{"compound": "Sb4SeS5", "space_group": "No. 8", "system": "two-dimensional (2D) nanosheet, 3 monolayers", "method": "PBE0@PBE", "remark": "doubtful", "CBM depth below vacuum [eV]": 4.50}
{"compound": "B20 CrSi", "system": "(001) surface plane, 9.2 Å slab", "method": "PBE", "remark": "doubtful", "magnetic moment [μB/atom]": 0.31}